Simulation summary

DFT-HSE06 run on monoclinic (P21/c) ZrO2 with Ga on 6.25% of the cation sites, Sc on 6.25% of the cation sites and compensating vacancies on 3.12% of the O sites, stress-free, one quasi-random Zr28Ga2Sc2O62 cell (remark: not checked against measurements) finished: shortest edge of the pseudocubic cell = 5.157 Å, middle edge of the pseudocubic cell = 5.165 Å, longest edge of the pseudocubic cell = 5.305 Å
DFT-r2SCAN run on lanthanum-doped Hf₀.₅Zr₀.₅O₂ in the polar Pca2_1 phase, La on 6.25% of cation sites with compensating V_O on 1.56% of O sites, film constrained in plane to the (001) net of the polar phase, biaxially strained by -2%, own lowest-energy orientation, alloy modeled by one Hf₁₅Zr₁₅La₂O₆₃ SQS (remark: not checked against measurements) finished: shortest edge of the pseudocubic cell = 4.976 Å, middle edge of the pseudocubic cell = 5.192 Å, longest edge of the pseudocubic cell = 5.318 Å
DFT (LDA) run on Si-doped monoclinic HfO₂ (P21/c) with 6.25% of cation sites substituted, film constrained in plane to the (111) net of the polar phase, biaxially strained by 0%, own lowest-energy orientation, alloy modeled by one Hf₃₀Si₂O₆₄ SQS (remark: not checked against measurements; the monoclinic phase is strongly distorted) finished: shortest edge of the pseudocubic cell = 4.975 Å, middle edge of the pseudocubic cell = 5.108 Å, longest edge of the pseudocubic cell = 5.332 Å
r2SCAN+rVV10 run on titanium-doped Hf₀.₅Zr₀.₅O₂, antipolar orthorhombic phase (Pbca), dopant concentration 6.25% of cation sites, σ = 0, single SQS configuration, Hf₁₅Zr₁₅Ti₂O₆₄ (remark: not checked against measurements) finished: shortest edge of the pseudocubic cell = 4.992 Å, middle edge of the pseudocubic cell = 5.051 Å, longest edge of the pseudocubic cell = 5.223 Å
DFT-HSE06 run on tetragonal polymorph of ZrO₂ (P42/nmc) with 6.25% of its cations replaced by Y, one cation plane normal to the polar phase's b axis being filled before the adjacent one is started, and 1.56% of its O sites left vacant to balance the charge, relaxed lattice, Zr₃₀Y₂O₆₃ simulation cell (remark: not checked against measurements) finished: shortest edge of the pseudocubic cell = 5.093 Å, middle edge of the pseudocubic cell = 5.096 Å, longest edge of the pseudocubic cell = 5.184 Å
DFT (LDA) run on monoclinic (P21/c) Hf0.5Zr0.5O2 with Ti on 6.25% of the cation sites, clamped to the polar phase's (001) plane at -3% biaxial strain, in its own lowest orientation, one quasi-random Hf15Zr15Ti2O64 cell (remark: not checked against measurements) finished: shortest edge of the pseudocubic cell = 4.827 Å, middle edge of the pseudocubic cell = 5.030 Å, longest edge of the pseudocubic cell = 5.335 Å
DFT-r2SCAN run on yttrium-doped Hf₀.₂₅Zr₀.₇₅O₂, monoclinic P21/c polymorph, 12.5% cation-site substitution, 3.12% of O sites vacant as compensation, σ = 0, single SQS configuration, Zr₂₁Hf₇Y₄O₆₂ (remark: not checked against measurements) finished: shortest edge of the pseudocubic cell = 5.189 Å, middle edge of the pseudocubic cell = 5.230 Å, longest edge of the pseudocubic cell = 5.345 Å
r2SCAN+rVV10 run on Lu,Nb:HfO₂, orthorhombic Pbcn, 6.25% Lu + 6.25% Nb on cation sites, σ = 0, single SQS configuration, Hf₂₈Lu₂Nb₂O₆₄ (remark: not checked against measurements) finished: shortest edge of the pseudocubic cell = 4.907 Å, middle edge of the pseudocubic cell = 5.205 Å, longest edge of the pseudocubic cell = 5.718 Å
DFT-r2SCAN run on tetragonal (P42/nmc) HfO2 with Gd on 6.25% of the cation sites and compensating vacancies on 1.56% of the O sites, clamped to the polar phase's (111) plane at +1% biaxial strain, in its own lowest orientation, one quasi-random Hf30Gd2O63 cell (remark: not checked against measurements; the tetragonal cell is distorted, and is tetragonal only on average) finished: shortest edge of the pseudocubic cell = 5.092 Å, middle edge of the pseudocubic cell = 5.104 Å, longest edge of the pseudocubic cell = 5.206 Å
DFT-PBEsol run on P42/nmc-phase ZrO₂ with 3.12% Y and 3.12% Sc cation substitution, compensated by vacancies on 1.56% of the O sites, σ = 0, single SQS configuration, Zr₃₀YScO₆₃ (remark: not checked against measurements) finished: shortest edge of the pseudocubic cell = 5.076 Å, middle edge of the pseudocubic cell = 5.076 Å, longest edge of the pseudocubic cell = 5.162 Å
DFT-r2SCAN run on orthorhombic Pbcn HfO₂, cell relaxed to zero stress finished: shortest edge of the pseudocubic cell = 4.905 Å, middle edge of the pseudocubic cell = 5.222 Å, longest edge of the pseudocubic cell = 5.740 Å
DFT-PBEsol run on Gd-doped tetragonal (P42/nmc) Hf₀.₅Zr₀.₅O₂ with Gd on 6.25% of cation sites and compensating vacancies on 1.56% of O sites, film constrained in plane to the (111) net of the polar phase, biaxially strained by -2%, own lowest-energy orientation, alloy modeled by one Hf₁₅Zr₁₅Gd₂O₆₃ SQS (remark: not checked against measurements; the tetragonal cell is distorted, and is tetragonal only on average) finished: shortest edge of the pseudocubic cell = 5.085 Å, middle edge of the pseudocubic cell = 5.111 Å, longest edge of the pseudocubic cell = 5.202 Å
DFT-r2SCAN run on monoclinic (P21/c) ZrO2 with Li on 6.25% of the cation sites and compensating vacancies on 4.69% of the O sites, stress-free, one quasi-random Zr30Li2O61 cell (remark: not checked against measurements) finished: shortest edge of the pseudocubic cell = 5.163 Å, middle edge of the pseudocubic cell = 5.187 Å, longest edge of the pseudocubic cell = 5.334 Å
DFT-r2SCAN run on Ba-doped tetragonal (P42/nmc) HfO₂ with Ba on 3.12% of cation sites and compensating vacancies on 1.56% of O sites, film constrained in plane to the (111) net of the polar phase, biaxially strained by +3%, own lowest-energy orientation, alloy modeled by one Hf₃₁BaO₆₃ SQS (remark: not checked against measurements; the tetragonal cell is distorted, and is tetragonal only on average) finished: shortest edge of the pseudocubic cell = 5.136 Å, middle edge of the pseudocubic cell = 5.160 Å, longest edge of the pseudocubic cell = 5.248 Å
DFT (LDA) run on monoclinic (P21/c) Hf₀.₅Zr₀.₅O₂ where Al occupies 12.5% of the cation sites and F occupies 6.25% of the anion sites, σ = 0, single SQS configuration, Hf₁₄Zr₁₄Al₄O₆₀F₄ (remark: not checked against measurements) finished: shortest edge of the pseudocubic cell = 5.032 Å, middle edge of the pseudocubic cell = 5.080 Å, longest edge of the pseudocubic cell = 5.263 Å
DFT-PBEsol run on oxygen-deficient antipolar Pbca Hf₀.₅Zr₀.₅O₂ with cation fractions of 6.25% Gd and 3.12% Ge compensated by vacancies at 1.56% of the oxygen positions, σ = 0, single SQS configuration, Zr₁₅Hf₁₄Gd₂GeO₆₃ (remark: not checked against measurements) finished: shortest edge of the pseudocubic cell = 5.035 Å, middle edge of the pseudocubic cell = 5.065 Å, longest edge of the pseudocubic cell = 5.243 Å
DFT-r2SCAN run on oxygen-deficient antipolar Pbca Hf₀.₅Zr₀.₅O₂ with cation fractions of 12.5% Y and 6.25% Ti compensated by vacancies at 3.12% of the oxygen positions, σ = 0, single SQS configuration, Hf₁₃Zr₁₃Y₄Ti₂O₆₂ (remark: not checked against measurements) finished: shortest edge of the pseudocubic cell = 5.063 Å, middle edge of the pseudocubic cell = 5.126 Å, longest edge of the pseudocubic cell = 5.254 Å
DFT (LDA) run on titanium-doped HfO₂, antipolar orthorhombic phase (Pbca), dopant concentration 6.25% of cation sites, film constrained in plane to the (111) net of the polar phase, biaxially strained by -3%, own lowest-energy orientation, alloy modeled by one Hf₃₀Ti₂O₆₄ SQS (remark: not checked against measurements) finished: shortest edge of the pseudocubic cell = 4.882 Å, middle edge of the pseudocubic cell = 4.936 Å, longest edge of the pseudocubic cell = 5.105 Å
DFT-r2SCAN run on La-doped tetragonal (P42/nmc) ZrO₂ with La on 12.5% of cation sites and compensating vacancies on 3.12% of O sites, film constrained in plane to the (111) net of the polar phase, biaxially strained by +2%, own lowest-energy orientation, alloy modeled by one Zr₂₈La₄O₆₂ SQS (remark: not checked against measurements; the tetragonal cell is distorted, and is tetragonal only on average) finished: shortest edge of the pseudocubic cell = 5.216 Å, middle edge of the pseudocubic cell = 5.219 Å, longest edge of the pseudocubic cell = 5.294 Å
DFT-HSE06 run on monoclinic P21/c Hf₀.₅Zr₀.₅O₂ co-doped with Al (6.25%) and W (3.12%) on the cation sublattice, σ = 0, single SQS configuration, Zr₁₅Hf₁₄Al₂WO₆₄ (remark: not checked against measurements) finished: shortest edge of the pseudocubic cell = 5.110 Å, middle edge of the pseudocubic cell = 5.134 Å, longest edge of the pseudocubic cell = 5.322 Å
DFT-HSE06 run on Hf₀.₅Zr₀.₅O₂ in the monoclinic P21/c phase with cation-site fractions of 6.25% Al and 6.25% Ga and a compensating O-site vacancy fraction of 3.12%, σ = 0, single SQS configuration, Hf₁₄Zr₁₄Al₂Ga₂O₆₂ (remark: not checked against measurements) finished: shortest edge of the pseudocubic cell = 5.107 Å, middle edge of the pseudocubic cell = 5.137 Å, longest edge of the pseudocubic cell = 5.294 Å
DFT-PBEsol run on oxygen-deficient m-Hf₀.₂₅Zr₀.₇₅O₂, S.G. P21/c, 3.12% of the oxygen sublattice vacant without charge compensation, σ = 0, single SQS configuration, Zr₂₄Hf₈O₆₂ (remark: not checked against measurements) finished: shortest edge of the pseudocubic cell = 5.118 Å, middle edge of the pseudocubic cell = 5.199 Å, longest edge of the pseudocubic cell = 5.283 Å
DFT-PBEsol run on Lu-doped tetragonal (P42/nmc) ZrO₂ with Lu on 12.5% of cation sites and compensating vacancies on 3.12% of O sites, σ = 0, single SQS configuration, Zr₂₈Lu₄O₆₂ (remark: not checked against measurements) finished: shortest edge of the pseudocubic cell = 5.093 Å, middle edge of the pseudocubic cell = 5.098 Å, longest edge of the pseudocubic cell = 5.134 Å
DFT-HSE06 run on t-ZrO₂ (space group P42/nmc) with 6.25% Ce placed in adjacent cation planes in turn, the planes perpendicular to b of the polar phase, relaxed lattice, Zr₃₀Ce₂O₆₄ simulation cell (remark: not checked against measurements) finished: shortest edge of the pseudocubic cell = 5.096 Å, middle edge of the pseudocubic cell = 5.096 Å, longest edge of the pseudocubic cell = 5.219 Å
r2SCAN+rVV10 run on Te-doped monoclinic ZrO₂ (P21/c) with 6.25% of cation sites substituted, σ = 0, single SQS configuration, Zr₃₀Te₂O₆₄ (remark: not checked against measurements) finished: shortest edge of the pseudocubic cell = 5.155 Å, middle edge of the pseudocubic cell = 5.229 Å, longest edge of the pseudocubic cell = 5.334 Å
DFT-PBEsol run on N-substituted t-phase Hf₀.₅Zr₀.₅O₂ (space group P42/nmc), 3.12% of anion sites N, 1.56% of O sites vacant for charge compensation, film constrained in plane to the (001) net of the polar phase, biaxially strained by 0%, own lowest-energy orientation, alloy modeled by one Hf₁₆Zr₁₆O₆₁N₂ SQS (remark: not checked against measurements; the tetragonal cell is distorted, and is tetragonal only on average) finished: shortest edge of the pseudocubic cell = 5.036 Å, middle edge of the pseudocubic cell = 5.075 Å, longest edge of the pseudocubic cell = 5.238 Å
DFT (LDA) run on tetragonal (P42/nmc) HfO₂ doped with 6.25 at.% Sn (cation basis), film constrained in plane to the (111) net of the polar phase, biaxially strained by 0%, own lowest-energy orientation, alloy modeled by one Hf₃₀Sn₂O₆₄ SQS (remark: not checked against measurements) finished: shortest edge of the pseudocubic cell = 5.012 Å, middle edge of the pseudocubic cell = 5.022 Å, longest edge of the pseudocubic cell = 5.135 Å
r2SCAN+rVV10 run on monoclinic (P21/c) ZrO2 with La on 6.25% of the cation sites and compensating vacancies on 1.56% of the O sites, clamped to the polar phase's (111) plane at -3% biaxial strain, in its own lowest orientation, one quasi-random Zr30La2O63 cell (remark: not checked against measurements) finished: shortest edge of the pseudocubic cell = 5.137 Å, middle edge of the pseudocubic cell = 5.143 Å, longest edge of the pseudocubic cell = 5.282 Å
r2SCAN+rVV10 run on monoclinic P21/c HfO₂ co-doped with Sc (12.5%) and Ta (12.5%) on the cation sublattice, σ = 0, single SQS configuration, Hf₂₄Sc₄Ta₄O₆₄ (remark: not checked against measurements) finished: shortest edge of the pseudocubic cell = 5.067 Å, middle edge of the pseudocubic cell = 5.162 Å, longest edge of the pseudocubic cell = 5.238 Å
DFT (LDA) run on antipolar orthorhombic (Pbca) Hf0.5Zr0.5O2 with Mg on 3.12% of the cation sites and compensating vacancies on 1.56% of the O sites, clamped to the polar phase's (111) plane at -3% biaxial strain, in its own lowest orientation, one quasi-random Zr16Hf15MgO63 cell (remark: not checked against measurements) finished: shortest edge of the pseudocubic cell = 4.925 Å, middle edge of the pseudocubic cell = 4.981 Å, longest edge of the pseudocubic cell = 5.128 Å
DFT (LDA) run on tetragonal (P42/nmc) ZrO2 with In on 12.5% of the cation sites and compensating vacancies on 3.12% of the O sites, stress-free, one quasi-random Zr28In4O62 cell (remark: not checked against measurements) finished: shortest edge of the pseudocubic cell = 5.041 Å, middle edge of the pseudocubic cell = 5.049 Å, longest edge of the pseudocubic cell = 5.104 Å
DFT (LDA) run on tetragonal (P42/nmc) Hf0.5Zr0.5O2 with uncompensated vacancies on 1.56% of the O sites, clamped to the polar phase's (111) plane at -2% biaxial strain, in its own lowest orientation, one quasi-random Hf16Zr16O63 cell (remark: not checked against measurements; the tetragonal cell is distorted, and is tetragonal only on average) finished: shortest edge of the pseudocubic cell = 5.059 Å, middle edge of the pseudocubic cell = 5.060 Å, longest edge of the pseudocubic cell = 5.176 Å